Calculated properties

Si₃H₈(ads) → SiH₃SiHSiH₃(ads) + H(ads) on NiSi₂(111) (Si termination, Si precoverage 15.6 nm⁻²), cell cross-section 1.15 nm^2
functional: rev-vdW-DF2
Si-H bond length in the transition state (breaking bond): 1.75 Å
modulus of the imaginary harmonic frequency of the transition structure on a rigid slab: 460 cm^-1
net adsorbate charge at the transition state from Bader analysis: -0.19 e
ZPE difference between transition state and initial state: -0.12 eV

reaction SiHN(C(CH₃)(NCH(CH₃)₂))(CH(CH₃)₂)* → SiN(C(CH₃)(NCH(CH₃)₂))(CH(CH₃)₂)* + H* at the Ni/Si-terminated NiSi(010) surface, with lattice constants b < a < c
functional: rev-vdW-DF2
Si-H bond length in the transition state (breaking bond): 1.89 Å
modulus of the imaginary harmonic frequency of the transition structure on a rigid slab: 412 cm^-1
net adsorbate charge at the transition state from Bader analysis: -1.33 e
ZPE difference between transition state and initial state: -0.13 eV

cleavage of Si₃H₈* into SiH₃SiH₂SiH₂* + H* on a tetragonal MoSi₂(112) slab terminated by Si and pre-covered by 1.8 C₆H₆ per nm², cell cross-section 1.65 nm^2
functional: rev-vdW-DF2
Si-H bond length in the transition state (breaking bond): 1.72 Å
modulus of the imaginary harmonic frequency of the transition structure on a rigid slab: 215 cm^-1
net adsorbate charge at the transition state from Bader analysis: -0.39 e
ZPE difference between transition state and initial state: -0.06 eV

SiH₃Cl* → SiH₂Cl* + H* on the Si-terminated CoSi₂(111) surface with 1.3 iPr-amd/nm² preadsorbed, 1.49 nm² cell, iPr-amd: N,N'-diisopropylacetamidinate
functional: rev-vdW-DF2
remark: DFT didn't follow the whole path
Si-H bond length in the transition state (breaking bond): 1.70 Å
modulus of the imaginary harmonic frequency of the transition structure on a rigid slab: 156 cm^-1
net adsorbate charge at the transition state from Bader analysis: -0.42 e
ZPE difference between transition state and initial state: -0.08 eV